PBEsol+DMFT gives the (11-20) facet of InNiO3 (indium nickel oxide) (R3c) (5.2 Å film) a calculated band gap of 0.52 eV.
r2SCAN+rVV10 gives a freestanding sheet of Ga2Mg2S2Se3 (P-3m1) (1 layer) a directional harmonic mean hole mass ⟨1/m_h*⟩⁻¹ of 0.394 m_0.
DFT-PBEsol predicts that Sn2BiSbS5 (Cm) has an atomic volume of 25.3 Å^3/atom.
PET-OMAD-S (machine-learned potential) gives P8SiSn3Zn4 (C2) a G_VRH of 39.25 GPa, an E_VRH of 100.0 GPa, a frequency of the highest optical mode at Γ in the computed cell of 430.1 cm⁻¹, a mixing energy relative to ZnSnP2 and ZnSiP2 in the I-42d structure of 12.56 meV per atom, a ν_H of 0.274 and a polycrystalline longitudinal elastic wave velocity v_l of 5.389 km/s.